crystal	symmetry	theory	result
Ga3AlP2As2	Pmm2	r2SCAN	lattice constant a 3.936 Å; lattice constant b 3.936 Å; lattice constant c 11.11 Å; density 4.321 g/cm³; mean distance to the nearest neighbour 2.395 Å
NaMg2InSeS3	Cm	PBEsol	bulk modulus 44 GPa
SrPt3Ag2	P6/mmm	MS2	density of states within about 0.2 eV of the Fermi level 0.362 states/eV per atom
TaW2N3	P4/mmm	PBEsol	elastic constant C33 770.8 GPa; elastic constant C44 173.1 GPa; Poisson's ratio (Hill average) 0.244; longitudinal speed of sound in a polycrystal 6.748 km/s; transverse speed of sound in a polycrystal 3.928 km/s; elastic Debye temperature 571.3 K